Calculations on NaPt$_{2}$S$_{3}$ (space group R$\bar{3}$m) with DFT (PBEsol) yield a Debye temperature derived from elastic moduli of 192.2 K.
Calculations on CaZnO$_{2}$ (space group C2/m) with DFT (PBEsol) yield a Debye temperature derived from elastic moduli of 520.2 K.
Calculations on ordered Hf$_{0.75}$Zr$_{0.25}$N (space group Cmmm) with r2SCAN+D3(BJ)-ATM yield a Debye temperature derived from elastic moduli of 536.0 K.
With PET-OMAD-S (machine-learned potential), we obtain for B8 aluminum phosphide a Debye temperature derived from elastic moduli of 478.8 K. In the lab, AlP (F-43m) shows a Debye temperature of 687 K (300 K).